Simulation summary

According to r²SCAN, tetragonal Ti<sub>4</sub>TaC<sub>5</sub> [I4/m, #87] has a formation energy of -0.97 eV/atom. According to r²SCAN + SOC, holes in MoTe2 [P-6m2] (remark: The undoped crystal's own electrons and holes change the coefficient by 10 μV/K or more up to 10¹⁹ per cm³ at 900 K, and the second set's often at heavier doping and lower temperature too. Those values hang on the gap, and on giving electrons and holes the same relaxation time. r2SCAN usually makes a gap too narrow. HSE06 gives these bands a gap of 1.17 eV) has a Seebeck coefficient at 300 K (doping 1e+18 per cm³) of 594 μV/K, a Seebeck coefficient at 300 K (doping 1e+19 per cm³) of 397 μV/K, a Seebeck coefficient at 300 K (doping 1e+20 per cm³) of 208 μV/K and a Seebeck coefficient at 300 K (doping 1e+21 per cm³) of 60 μV/K. At the r²SCAN level, KHC3O2 [P21/c] shows a rms displacement at 298 K (K, a) of 0.162 Å, a rms displacement at 298 K (K, b) of 0.149 Å, a rms displacement at 298 K (K, c) of 0.155 Å, a rms displacement at 298 K (H, a) of 0.241 Å, a rms displacement at 298 K (H, b) of 0.193 Å and a rms displacement at 298 K (H, c) of 0.166 Å. At the r²SCAN + SOC level, holes in LaBi [Fm-3m] (remark: The undoped crystal's own electrons and holes change the coefficient by 10 μV/K or more up to 10²⁰ per cm³ at 300 K, up to 10²⁰ at 600 K and up to 10²¹ at 900 K, and the second set's often at heavier doping and lower temperature too. Those values, of which some even have their sign reversed, hang on the overlap, and on giving electrons and holes the same relaxation time. r2SCAN can close a real gap. HSE06 gives these bands no gap) shows a highest power factor over relaxation time (300 K) of 7.5 ×10¹⁰ W/(m K² s), a highest power factor over relaxation time (600 K) of 18 ×10¹⁰ W/(m K² s) and a highest power factor over relaxation time (900 K) of 26 ×10¹⁰ W/(m K² s).